{"compound": "PtNiCu2", "space_group": "C2/m", "system": "under 4.5 GPa", "method": "GGA-PBE", "lowest zone-center optical phonon frequency (negative if imaginary) [1/cm]": 110.6}
{"compound": "Sr3CaSe4", "space_group": "Cmmm", "system": "-2.4% biaxial strain in the (001) plane", "method": "GGA-PBE", "lowest zone-center optical phonon frequency (negative if imaginary) [1/cm]": 64.21}